Computed values

Q: What does DFT-r2SCAN give for Sc₃Au₂Zn₂Ge₂ (Cm, #8)?
A: The mass density is 8.262 g cm⁻³, the mean distance to the closest neighbouring atom is 2.622 Å, the lattice parameter a is 10.13 Å, the b lattice parameter is 4.345 Å, the lattice parameter c is 8.120 Å and the conventional unit cell angle β is 115.2 degrees.

Q: What does DFT-r2SCAN give for GaAl₅P₄N₂ (Cm, #8)?
A: The mass density is 2.966 g cm⁻³, the mean distance to the closest neighbouring atom is 2.094 Å, the lattice parameter a is 13.40 Å, the b lattice parameter is 3.617 Å, the lattice parameter c is 8.564 Å and the conventional unit cell angle β is 105.9 degrees.

Task: estimate the DFT-r2SCAN result for Ba₂Ru₄As₃P (Amm2, #38).
Answer: mass density 7.353 g cm⁻³, mean distance to the closest neighbouring atom 2.565 Å, lattice parameter a 5.841 Å, b lattice parameter 5.841 Å, lattice parameter c 12.37 Å and average distance from the Ba site to its 20 nearest neighbors 3.706 Å

Q: What does DFT-r2SCAN give for SnTiVN₄ (Cmc2₁, #36)?
A: The mass density is 6.335 g cm⁻³, the mean distance to the closest neighbouring atom is 2.002 Å, the lattice parameter a is 2.910 Å, the b lattice parameter is 9.632 Å, the lattice parameter c is 10.23 Å and the average distance from the Sn site to its 6 nearest neighbors is 2.215 Å.

Q: What does DFT-r2SCAN give for Cs₄InCuAs₂ (C2/m, #12)?
A: The mass density is 4.862 g cm⁻³, the mean distance to the closest neighbouring atom is 3.051 Å, the lattice parameter a is 8.598 Å, the b lattice parameter is 11.35 Å, the lattice parameter c is 6.026 Å and the conventional unit cell angle β is 92.23 degrees.

Q: What does DFT-HSE06 give for CsNaBi₂Ti₄O₁₂ (Amm2, #38)?
A: The mass density is 5.625 g cm⁻³, the mean distance to the closest neighbouring atom is 1.960 Å, the lattice parameter a is 7.612 Å, the b lattice parameter is 7.538 Å, the lattice parameter c is 9.850 Å and the average distance from the Cs site to its 12 nearest neighbors is 3.057 Å.

Q: What does DFT-r2SCAN give for BaHfTa2O8 (P-3m1)?
A: The mass density is 6.191 g cm⁻³, the mean distance to the closest neighbouring atom is 1.941 Å, the lattice parameter a is 5.879 Å, the lattice parameter c is 7.220 Å and the average distance from the Ta site to its 4 nearest neighbors is 1.853 Å.

Task: estimate the DFT-r2SCAN result for Ti2Sb (Pnma).
Answer: mass density 6.399 g cm⁻³, mean distance to the closest neighbouring atom 2.759 Å, lattice parameter a 6.981 Å, b lattice parameter 3.710 Å, lattice parameter c 8.716 Å and average distance from the Sb site to its 9 nearest neighbors 2.815 Å